DFT results

Task: estimate the r²SCAN result for P at the Σ17 (410)[001] symmetric tilt CSL boundary in fcc Cu (areal solute density 1.26 atoms/nm²) (remark: this method missed its lab check).
Answer: segregation energy at the most stable site, relative to the most stable site in bulk Cu (negative = bound) -0.79 eV